{"formula": "RbCaScF₆ (rubidium calcium scandium fluoride)", "sg": "Imma, #74", "xc": "r2SCAN", "density of states effective mass for electrons [mₑ]": 0.65, "effective density of states at the conduction band edge at 300 K [per cm³]": 1.3e+19, "gap to the next-higher conduction band [eV]": 0.28, "effective mass of a hole (m*h) [mₑ]": 9.1, "hole DOS effective mass [mₑ]": 16, "valence band effective density of states Nv at 300 K [per cm³]": 1.6e+21}
{"formula": "Cd₂SnSiP₄", "sg": "I4̄, #82", "xc": "r2SCAN", "density of states effective mass for electrons [mₑ]": 0.16, "effective density of states at the conduction band edge at 300 K [per cm³]": 1.6e+18, "gap to the next-higher conduction band [eV]": 0.24, "effective mass of a hole (m*h) [mₑ]": 0.58, "hole DOS effective mass [mₑ]": 1.1, "valence band effective density of states Nv at 300 K [per cm³]": 2.8e+19}
{"formula": "RaCaGe (radium calcium germanide)", "sg": "P4/nmm, #129", "xc": "r2SCAN", "density of states effective mass for electrons [mₑ]": 0.28, "effective density of states at the conduction band edge at 300 K [per cm³]": 3.7e+18, "gap to the next-higher conduction band [eV]": 0.62, "effective mass of a hole (m*h) [mₑ]": 1.0, "hole DOS effective mass [mₑ]": 1.9, "valence band effective density of states Nv at 300 K [per cm³]": 6.6e+19}
{"formula": "CsCeIn₂I₆ (cesium cerium indium iodide)", "sg": "R3, #146", "xc": "r²SCAN+U", "density of states effective mass for electrons [mₑ]": 29, "effective density of states at the conduction band edge at 300 K [per cm³]": 3.9e+21, "energy separation to the next conduction band of the same spin [eV]": 0.00, "ΔE from CBM to opposite-spin CBM [eV]": 0.89, "effective mass of a hole (m*h) [mₑ]": 0.74, "hole DOS effective mass [mₑ]": 0.63}
{"formula": "K₂Na₃SiP₃", "sg": "Pnma, #62", "xc": "r²SCAN+rVV10", "density of states effective mass for electrons [mₑ]": 1.1, "effective density of states at the conduction band edge at 300 K [per cm³]": 3e+19, "gap to the next-higher conduction band [eV]": 0.00, "effective mass of a hole (m*h) [mₑ]": 5.1, "hole DOS effective mass [mₑ]": 9.6, "valence band effective density of states Nv at 300 K [per cm³]": 7.5e+20}
{"formula": "C₁₁H₈O₃", "sg": "C2/c, #15", "xc": "r²SCAN+rVV10", "density of states effective mass for electrons [mₑ]": 3.3, "effective density of states at the conduction band edge at 300 K [per cm³]": 1.5e+20, "gap to the next-higher conduction band [eV]": 0.59, "effective mass of a hole (m*h) [mₑ]": 9.2, "hole DOS effective mass [mₑ]": 12, "valence band effective density of states Nv at 300 K [per cm³]": 9.8e+20}
{"formula": "Mn₂P₅O₁₆", "sg": "P2/c, #13", "xc": "r²SCAN+U", "density of states effective mass for electrons [mₑ]": 5.6, "effective density of states at the conduction band edge at 300 K [per cm³]": 3.3e+20, "energy separation to the next conduction band of the same spin [eV]": 0.00, "ΔE from CBM to opposite-spin CBM [eV]": 2.43, "effective mass of a hole (m*h) [mₑ]": 4.2, "hole DOS effective mass [mₑ]": 4.6}
{"formula": "RbSnS3", "sg": "P-1", "xc": "r²SCAN+rVV10", "density of states effective mass for electrons [mₑ]": 0.90, "effective density of states at the conduction band edge at 300 K [per cm³]": 2.1e+19, "gap to the next-higher conduction band [eV]": 0.76, "effective mass of a hole (m*h) [mₑ]": 2.3, "hole DOS effective mass [mₑ]": 2.8, "valence band effective density of states Nv at 300 K [per cm³]": 1.2e+20}
{"formula": "CdThMo₃O₁₂ (cadmium thorium molybdenum oxide)", "sg": "P6₃/m, #176", "xc": "r2SCAN", "density of states effective mass for electrons [mₑ]": 9.8, "effective density of states at the conduction band edge at 300 K [per cm³]": 7.7e+20, "gap to the next-higher conduction band [eV]": 0.00, "effective mass of a hole (m*h) [mₑ]": 15, "hole DOS effective mass [mₑ]": 16, "valence band effective density of states Nv at 300 K [per cm³]": 1.7e+21}
{"formula": "YAuSnTe₃ (yttrium gold tin telluride)", "sg": "P2₁/m, #11", "xc": "r²SCAN+rVV10", "density of states effective mass for electrons [mₑ]": 0.80, "effective density of states at the conduction band edge at 300 K [per cm³]": 1.8e+19, "gap to the next-higher conduction band [eV]": 0.44, "effective mass of a hole (m*h) [mₑ]": 0.34, "hole DOS effective mass [mₑ]": 1.3, "valence band effective density of states Nv at 300 K [per cm³]": 3.9e+19}
{"formula": "Rb2SrCaBr6", "sg": "P21/c", "xc": "r²SCAN+rVV10", "density of states effective mass for electrons [mₑ]": 0.35, "effective density of states at the conduction band edge at 300 K [per cm³]": 5.3e+18, "gap to the next-higher conduction band [eV]": 0.53, "effective mass of a hole (m*h) [mₑ]": 9.2, "hole DOS effective mass [mₑ]": 9.2, "valence band effective density of states Nv at 300 K [per cm³]": 7e+20}
{"formula": "FrMgVF₆ (francium magnesium vanadium fluoride)", "sg": "Imma, #74", "xc": "r²SCAN+U", "density of states effective mass for electrons [mₑ]": 33, "effective density of states at the conduction band edge at 300 K [per cm³]": 4.8e+21, "energy separation to the next conduction band of the same spin [eV]": 1.25, "hole DOS effective mass [mₑ]": 37, "valence band effective density of states Nv at 300 K [per cm³]": 5.7e+21, "ΔE to next VB (same spin) [eV]": 0.01}
{"formula": "Cs3LuSb2O6", "sg": "P-3m1", "xc": "r2SCAN", "density of states effective mass for electrons [mₑ]": 2.3, "effective density of states at the conduction band edge at 300 K [per cm³]": 9e+19, "gap to the next-higher conduction band [eV]": 0.00, "effective mass of a hole (m*h) [mₑ]": 1.2, "hole DOS effective mass [mₑ]": 1.1, "valence band effective density of states Nv at 300 K [per cm³]": 2.9e+19}
{"formula": "Mg₃Nb₆O₁₁ (magnesium niobium oxide)", "sg": "P3̄m1, #164", "xc": "r2SCAN", "density of states effective mass for electrons [mₑ]": 2.8, "effective density of states at the conduction band edge at 300 K [per cm³]": 1.2e+20, "gap to the next-higher conduction band [eV]": 1.14, "effective mass of a hole (m*h) [mₑ]": 2.1, "hole DOS effective mass [mₑ]": 3.2, "valence band effective density of states Nv at 300 K [per cm³]": 1.5e+20}
{"formula": "Ca₄PI₅", "sg": "C2/m, #12", "xc": "r²SCAN+rVV10", "density of states effective mass for electrons [mₑ]": 1.3, "effective density of states at the conduction band edge at 300 K [per cm³]": 3.8e+19, "gap to the next-higher conduction band [eV]": 0.34, "effective mass of a hole (m*h) [mₑ]": 1.2, "hole DOS effective mass [mₑ]": 2.1, "valence band effective density of states Nv at 300 K [per cm³]": 7.9e+19}
{"formula": "Y₂ZrSe₅ (yttrium zirconium selenide)", "sg": "Cmcm, #63", "xc": "r²SCAN+rVV10", "density of states effective mass for electrons [mₑ]": 1.6, "effective density of states at the conduction band edge at 300 K [per cm³]": 5.3e+19, "gap to the next-higher conduction band [eV]": 0.00, "effective mass of a hole (m*h) [mₑ]": 0.54, "hole DOS effective mass [mₑ]": 0.96, "valence band effective density of states Nv at 300 K [per cm³]": 2.3e+19}